Computed values

When Ca₂Ir₂In in C2/c is calculated with r2SCAN meta-GGA, the interband ε2 averaged over 800–2500 nm is 22.